Computed values

Sn4ReTa3W4 (Amm2) / PET-OMat-S (machine-learned potential) / lowest ω$_{opt}$(Γ) (< 0 if imaginary): 47.31 1/cm
cubic KBaAs (#216) / PET-MAD-S 1.6+D3(BJ) (machine-learned potential) / lowest ω$_{opt}$(Γ) (< 0 if imaginary): 107.9 1/cm